Computed values

PBEsol run on Zr₂AgSe₄ [I4₁/amd, no. 141], Hf_Zr, 1-in-8 replacement finished: density of electronic states g(E) within roughly 0.4 eV on either side of the Fermi level = 0.422 states/eV per atom